First-principles data

| compound | symmetry | system | theory | remark | result |
|---|---|---|---|---|---|
| Al2GaN6Sc2Y | C2 | pressurized to 2 GPa | DFT-PBE | - | m_e* 0.41 m_0 |
| wurtzite InN | P63mc | +0.5% biaxial strain in the (0001) plane | DFT-PBEsol | - | lowest optical phonon frequency at Γ (imaginary shown as negative) 84.89 cm⁻¹ |
| AsGa4Sb3 | P-4m2 | - | DFT-PBE | - | ΔE_f -0.19 eV/atom |
| Br2Mg | R-3m | - | PET-MAD-S 1.6+D3(BJ) (machine-learned potential) | - | average volume per atom 26.5 A^3/atom |
| Pb2HfZrO6 | Fm-3m | - | DFT-r2SCAN | - | average volume per atom 14.3 A^3/atom |
| K2CrTa5O15 | Cmmm | - | PBE+U | - | magnetic moment 0.13 μB/atom |
| HgPbSeTe | R3m | - | rSCAN | - | average volume per atom 38.3 A^3/atom |
| MgO3Zn2 | Cc | - | DFT-PBE | doubtful: it includes the strain energy of another functional's geometry | E − E(Imm2 ordering) 0.004 meV per atom |
| TiNb5W2C4 | Pm | -0.8% uniaxial strain along [001] | DFT-PBEsol | - | density of states within about 0.4 eV of the Fermi energy 0.428 states/eV per atom; E(ε) − E(0) 1.046 meV per atom; axial stress under uniaxial loading (tensile positive) -2.739 GPa |
| cubic AsIn | F-43m | uniaxial strain ε = +2% along [001] | PET-OMAD-S (machine-learned potential) | - | E(ε) − E(0) 1.665 meV per atom; axial stress under uniaxial loading (tensile positive) 0.939 GPa |
| CoNiSi4 | R-3m | uniaxial strain ε = +3% along [0001] | MACE-MPA-0 (machine-learned potential) | - | average volume per atom 13.3 A^3/atom |
| NbP2Ta | P-6 | - | DFT-PBE | - | density of states within about 0.4 eV of the Fermi energy 0.410 states/eV per atom |
| GaSe | - | freestanding sheet, uniaxial ε = +0.5% along the shortest lattice translation | DFT-PBEsol | - | directionally averaged hole effective mass (harmonic mean) 2.983 m_0; E(ε) − E(0) 0.114 meV per atom; uniaxial stress as force per unit width (positive for tension) 0.353 N/m |
| HfS4Sn | Imma | (010) biaxial strain, ε = -0.75% | PBE0@PBE | - | theoretical energy gap 1.61 eV |
| PbSe2Te2Zn3 | Pm | - | MACE-MPA-0 (machine-learned potential) | - | ΔE_f -0.47 eV/atom |
| L12 Au3Pd | - | - | revPBE | - | density of states within about 0.2 eV of the Fermi energy 0.328 states/eV per atom; ⟨v_F⟩ 8.226 10⁵ m/s |
| Ge3N8Si3 | C2 | uniaxial strain ε = +1% along [100] | DFT-PBE | - | m_e* 0.34 m_0 |
| PdPtTe4 | P2/m | ε_biax = +2% in the (001) plane, all other strains zero | PET-MAD-S 1.6 (machine-learned potential) | - | E(ε) − E(0) 5.444 meV per atom; half-trace of the in-plane stress tensor (compression negative) 1.658 GPa |
| As4GaIn2Sc | P3m1 | - | MACE-MPA-0+D3(BJ) (machine-learned potential) | - | ΔE_f -0.33 eV/atom |
| SnSiGe2 | Pm | - | DFT-PBE | - | density of states within about 0.4 eV of the Fermi energy 0.076 states/eV per atom |
| Cu2InO4Sc | P-3m1 | (0001) biaxial strain, ε = -3% | PET-OMAD-S+D3(BJ) (machine-learned potential) | - | average volume per atom 12.3 A^3/atom |
| Hf4CrN5 | I4/m | - | DFT (LDA) | - | magnetic moment 0.22 μB/atom |
| Ga6TiW | C2/m | - | PET-OMat-S (machine-learned potential) | - | ΔE_f -0.13 eV/atom |
| HfZr3O8 | Pm-3m | - | RPBE | doubtful: it includes the strain energy of another functional's geometry | ΔE_f -3.21 eV/atom |